Computed values

Formula & Symmetry & Functional & Result \\
\hline
TiNi6Cu & P4/mmm & r2SCAN meta-GGA & mean Ti Bader volume 8.7 Å³; mean Ni Bader volume 11.5 Å³; mean Cu Bader volume 10.6 Å³ \\
RbC$_{2}$N$_{7}$O$_{6}$ & P$\bar{1}$, triclinic & r2SCAN meta-GGA & mean Rb Bader volume 27.9 Å³; mean C Bader volume 5.9 Å³; mean N Bader volume 10.5 Å³; mean O Bader volume 16.6 Å³ \\
C$_{12}$H$_{30}$N$_{8}$O$_{6}$Pt & P$\bar{1}$, triclinic & r2SCAN+rVV10 & mean Pt Bader volume 22.4 Å³; mean C Bader volume 8.5 Å³; mean O Bader volume 17.5 Å³; mean N Bader volume 12.5 Å³; mean H Bader volume 4.3 Å³ \\
BaAl$_{2}$Sn$_{2}$ & P4/nmm, tetragonal & r2SCAN meta-GGA & mean Ba Bader volume 28.4 Å³; mean Al Bader volume 18.1 Å³; mean Sn Bader volume 36.8 Å³ \\
Pd$_{5}$CdSe & P4/mmm, tetragonal & r2SCAN meta-GGA & mean Pd Bader volume 16.8 Å³; mean Cd Bader volume 14.8 Å³; mean Se Bader volume 15.8 Å³ \\
MgAg$_{5}$Zn$_{6}$ & Immm, orthorhombic & r2SCAN meta-GGA & mean Mg Bader volume 6.0 Å³; mean Ag Bader volume 18.7 Å³; mean Zn Bader volume 14.8 Å³ \\
La$_{2}$Rh$_{7}$ & P6$_{3}$/mmc, hexagonal & r2SCAN meta-GGA & mean La Bader volume 19.7 Å³; mean Rh Bader volume 17.3 Å³ \\
Mg$_{3}$WPd$_{12}$ & P4/mmm, tetragonal & r2SCAN meta-GGA & mean Mg Bader volume 5.4 Å³; mean W Bader volume 13.7 Å³; mean Pd Bader volume 17.7 Å³ \\
Y2Ir2In & C2/c & r2SCAN meta-GGA & mean Y Bader volume 15.6 Å³; mean Ir Bader volume 27.4 Å³; mean In Bader volume 22.5 Å³ \\
Y$_{6}$Ge$_{2}$Se$_{3}$S & C2/m, monoclinic & r2SCAN meta-GGA & mean Y Bader volume 16.0 Å³; mean Ge Bader volume 33.8 Å³; mean Se Bader volume 32.6 Å³; mean S Bader volume 28.9 Å³ \\
rutile CrO2 & P42/mnm & r2SCAN+U & mean Cr Bader volume 6.8 Å³; mean O Bader volume 10.8 Å³ \\
W3Mo & Cm & r2SCAN meta-GGA & mean W Bader volume 16.2 Å³; mean Mo Bader volume 14.8 Å³ \\
La$_{3}$Mg$_{3}$PtIn$_{2}$ & P$\bar{6}$2m, hexagonal & r2SCAN meta-GGA & mean La Bader volume 26.3 Å³; mean Mg Bader volume 9.9 Å³; mean Pt Bader volume 47.1 Å³; mean In Bader volume 44.2 Å³ \\
BaCaPd$_{2}$Zn$_{2}$ & P$\bar{3}$m1, trigonal & r2SCAN meta-GGA & mean Ba Bader volume 28.8 Å³; mean Ca Bader volume 13.6 Å³; mean Pd Bader volume 28.9 Å³; mean Zn Bader volume 20.6 Å³ \\
GdLuO3 & Pnma & r2SCAN meta-GGA & mean Gd Bader volume 14.9 Å³; mean Lu Bader volume 11.5 Å³; mean O Bader volume 14.1 Å³ \\
Y2Rh & C2/m & r2SCAN meta-GGA & mean Y Bader volume 21.6 Å³; mean Rh Bader volume 33.5 Å³ \\
Li$_{4}$Sr$_{3}$As$_{2}$P$_{2}$ & Immm, orthorhombic & r2SCAN meta-GGA & mean Li Bader volume 3.7 Å³; mean Sr Bader volume 19.5 Å³; mean As Bader volume 43.9 Å³; mean P Bader volume 33.6 Å³ \\
Zr2Ni17 & R-3m & r2SCAN meta-GGA & mean Zr Bader volume 13.4 Å³; mean Ni Bader volume 11.5 Å³ \\
Cs$_{2}$Zn$_{3}$GeAs$_{4}$ & C222, orthorhombic & r2SCAN+rVV10 & mean Cs Bader volume 35.2 Å³; mean Zn Bader volume 14.9 Å³; mean Ge Bader volume 17.5 Å³; mean As Bader volume 30.8 Å³ \\
V$_{11}$Ru & Immm, orthorhombic & r2SCAN meta-GGA & mean V Bader volume 12.6 Å³; mean Ru Bader volume 20.2 Å³ \\
C$_{9}$H$_{13}$NO$_{6}$ & P2$_{1}$, monoclinic & r2SCAN+rVV10 & mean C Bader volume 6.8 Å³; mean H Bader volume 5.9 Å³; mean O Bader volume 15.9 Å³; mean N Bader volume 11.2 Å³ \\
Fe$_{5}$Al$_{2}$SiB$_{2}$ & Pm, monoclinic & r2SCAN meta-GGA & mean Fe Bader volume 12.3 Å³; mean Al Bader volume 5.3 Å³; mean Si Bader volume 11.3 Å³; mean B Bader volume 8.9 Å³ \\
BiSiTe$_{3}$ & P$\bar{3}$1m, trigonal & r2SCAN+rVV10 & mean Bi Bader volume 27.0 Å³; mean Si Bader volume 16.4 Å³; mean Te Bader volume 41.6 Å³ \\
RhPd4Al5 & P4/mmm & r2SCAN meta-GGA & mean Rh Bader volume 22.4 Å³; mean Pd Bader volume 21.6 Å³; mean Al Bader volume 6.3 Å³ \\